r2SCAN meta-GGA predicts that InGaSbBi in #160 has a volume per atom of 34 A^3/atom.

WC predicts that a two-dimensional (2D) nanosheet of TiMoSeTe3 has a density of states N(E) averaged over approximately EF ± 0.2 eV of 0.609 states/eV per atom.